Task: estimate the r2SCAN-D4//ωB97X-D3(BJ) result for the I⁻ + NbI3⁺ ion-pair channel of gas-phase NbI4 under electron impact (remark: not checked against measurements).
Answer: thermochemical threshold at 0 K 7.20 eV

Q: What does transition-state theory on optB88-vdW//r2SCAN+rVV10 give for the reaction MoCl5 → MoCl5* (between the inhibitors) at a full inhibitor layer of ethanol (bound by EtOH → C2H5O* + ½ H2; 6.7 per nm²) on W(110) (clean surface) (1.48 nm² cell, gas at 10 Pa) (remark: not checked against measurements; each molecule is taken to wait as the bound ion; from a constrained structure, not a true saddle; the adsorbed precursor is ionized, so this holds only at about one per cell; the inhibitors move aside, over an unknown barrier; the product can fall back, so it assumes a further step that takes 1 s; the top may be a constrained point on the way into the layer; with estimated vibrations)?
A: The log10 of the net rate per site in s⁻¹ at 250 °C, ignoring competing reactions is -8.6, the log10 of the net rate per site in s⁻¹ at 400 °C, ignoring competing reactions is -7.1 and the log10 of the net rate per site in s⁻¹ at 550 °C, ignoring competing reactions is -7.9.

Q: What does GGA-PBEsol give for non-polar orthorhombic (Pbcn) HfO2 with Al on 6.25% of the cation sites, Ti on 3.12% of the cation sites and compensating vacancies on 1.56% of the O sites (stress-free, one quasi-random Hf29Al2TiO63 cell) (remark: not checked against measurements)?
A: The shortest edge length of the pseudo-cubic unit cell is 4.886 angstrom, the b_pc (a_pc ≤ b_pc ≤ c_pc) is 5.157 angstrom and the max(a_pc, b_pc, c_pc) is 5.651 angstrom.

Task: estimate the PBEsol ΔSCF on r2SCAN+rVV10 geometries result for a C atom (bonded to H and 2 O, and to Si of the surface) of intact adsorbed HCOOH on bare Si(100) p(2×2) surface with tilted dimers (coverage 0.85 per nm²) (remark: not checked against measurements; at best metastable, as a reacted form is lower).
Answer: ΔBE(C 1s) vs. C bonded to H and 2 O in HCOOH(g) -4.15 eV